* cyclopentadienyl overlayer on TaSi2(10-12) (Si-terminated), 2.04 nm² cell: RPBE//rev-vdW-DF2 (remark: not checked against measurements) E_form per adsorbate (mean, 0.5 nm⁻², reference states CH4(g), H2(g)) 6.64 eV, E_form per adsorbate (mean, 1.0 nm⁻², reference states CH4(g), H2(g)) 6.66 eV, E_form per adsorbate (mean, 1.5 nm⁻², reference states CH4(g), H2(g)) 6.84 eV, E_form per adsorbate (mean, 2.0 nm⁻², reference states CH4(g), H2(g)) 6.87 eV, E_form per adsorbate (mean, 2.9 nm⁻², reference states CH4(g), H2(g)) 6.99 eV, E_form per adsorbate (mean, 3.4 nm⁻², reference states CH4(g), H2(g)) 7.06 eV
* pre-reaction complex for the gas-phase abstraction reaction MoO2F2 + H → MoO2F + HF, doublet: ωB97M-V//ωB97X-D3(BJ) (remark: not checked against measurements) H − H(separated reactants) at 298 K 1.7 kJ mol⁻¹
* (101) surface of α-cristobalite SiO2 with 4.9 single silanols per nm², after replacing 0.6 OH per nm² with Cl, reaction OH(surface) + 1/2 Cl2(g) → Cl(surface) + 1/2 O2(g) + 1/2 H2(g), 1.63 nm² cell: HSE06//r2SCAN+rVV10 (remark: not checked against measurements) mean energy change of the reaction on going from zero to this coverage 1.80 eV
* Ta (tantalum) (Im-3m), point defect Mg_Ta: LAK + defect scattering theory residual resistivity increase per at.% of defects, dilute limit 6.25 μΩ cm per at.%
* single Mo adatom on one layer of pseudomorphic Cu on Rh(111): DFT (PBEsol) (remark: the adatom is metastable, as it's lower once it enters or rearranges the surface; it's partly embedded in the top layer; the added element's arrangement is assumed) energy change on swapping places with a surface atom -1.478 eV
* In substituting for one Si atom at a depth of 1.4 Å in Si-terminated RhSi(011) (MnP structure), axes b < a < c, In relaxes off the site: r2SCAN+rVV10 on rescaled rev-vdW-DF2 geometries (remark: the same calculation in rev-vdW-DF2 missed its lab check on pure metals) reaction energy of In-for-Si substitution by InH3 gas, with 3/2 H2(g) and solid Si as by-products -0.34 eV, E_seg (vs. equivalent site 4.2 Å deep, negative when this site is preferred) -0.40 eV
* LiPd (P-6m2): r2SCAN with spin–orbit coupling (remark: not checked against measurements) squared Drude plasma frequency (ħω_p)² along a 51.7 eV², c-axis Drude plasma energy squared 11.9 eV²
* H-terminated Si(100)-(2×1) (one H per dimer atom), etch step (*Si)2(*SiH)Si(NH2) + HF(g) → (*Si)2SiF(NH2) + *SiH2 (HF breaking the Si-Si dimer bond), 1.18 nm² cell: HSE06-D3(BJ)//r2SCAN+rVV10 (remark: r2SCAN+rVV10 missed its lab check on barriers) energy barrier from the adsorbed reactants to the transition state 1.79 eV, TS energy relative to isolated reactants 1.26 eV, energy barrier for the reverse reaction 2.62 eV
* near-interfacial V_O defect with one S atom added, a-SiO2 on a-InGaZnO4, 1.3 Å into the amorphous InGaZnO4 from interface 1: hybrid DFT (HSE06) (remark: one site in one model; a lower structure may be missing; includes a wider rearrangement of the stack; not checked against measurements) dissociation energy for release of a free S atom, defect charge q = +2 in both initial and final states 2.16 eV, detachment energy of sulfur as a free atom when the Fermi level lies at the valence band edge of amorphous InGaZnO4 5.51 eV, binding energy E_b referenced to an isolated S atom, positive for a bound state, for the Fermi level at the middle of the amorphous InGaZnO4 band gap 2.89 eV
* RbTe2O6 (Fd-3m), r2SCAN structure: HSE06 + Boltzmann transport with a constant relaxation time (remark: the same calculation in r2SCAN missed its lab check on Hall coefficients for a constant mean free path; its Fermi surface is small, so slight doping could change this greatly; the mean Hall coefficient's sign depends on the scattering that is assumed) ordinary R_H (295 K, B → 0) -12.3 ×10⁻¹⁰ m³/C
* conversion of NH2OH and GeH2(GeH3)2 to GeH2(GeH3)(ONH2) and GeH4 in an aqueous medium, undissociated molecules at 1 mol/L in pure water, no explicit solvent: ωB97M-V/SMD//B3LYP-D4 (remark: checked against only a few measurements) free energy of reaction ΔG_r (T = 25 °C) 14.6 kJ mol⁻¹, electronic reaction energy 23.2 kJ mol⁻¹
* neutral Ni atom interacting with a neutral Re atom in vacuum, lowest electronic state found, head-on collision, by centre-of-mass energy: scalar-relativistic PBE0 (remark: not checked against measurements; lacks spin-orbit coupling, which matters here) distance of closest approach at 1 eV 1.768 angstrom, distance of closest approach at 3 eV 1.673 angstrom, distance of closest approach at 10 eV 1.502 angstrom, distance of closest approach at 30 eV 1.299 angstrom, distance of closest approach at 100 eV 1.064 angstrom
* alpha-germanium telluride (R3m), point defect Cr_i: r2SCAN+rVV10 with HSE06 band edges (remark: a lower state may be missing; spin-orbit coupling matters here, and is left out; less sure for a partly filled d or f shell; a charge may not be stable; this method missed its lab check) (2+/+) level relative to the valence band maximum 0.09 eV, (2+/+) level's depth below the conduction band minimum 0.63 eV
* N_Si at a Si dangling-bond site backed by three Si atoms near the Si(001)/HfO2 interface, 0.7 Å into the Si from interface 2, the lower (001) face of Si against HfO2: hybrid DFT (HSE06) (remark: one site in one model; a metastable level; its depth differs with its charge; this method missed its lab check) ε(-1/-2) − E_VBM, Si 0.82 eV
* gas-phase reaction Ru(C4H6)(CO)3 → Ru(CO)3 + butadiene, C4H6: butadiene: PBE0-D3(BJ) (remark: not checked against measurements) enthalpy of bond dissociation at 298 K 271.8 kJ mol⁻¹, ΔrS(298 K, 1 bar) 204 J/(mol K)
* atomic hydrogen overlayer on the silicon-terminated (210) face of HfSi (unit cell with b < c < a), 1.07 nm² cell: optB88-vdW//rev-vdW-DF2 (remark: not checked against measurements) average formation energy per adsorbed species at 0.9 per square nanometre, relative to H2 in the gas phase -0.21 eV, average formation energy per adsorbed species at 3.7 per square nanometre, relative to H2 in the gas phase -0.21 eV, average formation energy per adsorbed species at 5.6 per square nanometre, relative to H2 in the gas phase -0.21 eV, average formation energy per adsorbed species at 7.5 per square nanometre, relative to H2 in the gas phase -0.19 eV, average formation energy per adsorbed species at 13.1 per square nanometre, relative to H2 in the gas phase -0.15 eV, average formation energy per adsorbed species at 15.0 per square nanometre, relative to H2 in the gas phase -0.15 eV